Computed values

Calculations on WTaTe4 in Cmm2 with rev-vdW-DF2 yield a ΔEf of -0.17 eV per atom.
Calculations on the La-Ag-Zn compound LaAgZn₂ in Fm3̄m, #225 with DFT (PBEsol) yield a ΔEf of -0.25 eV per atom.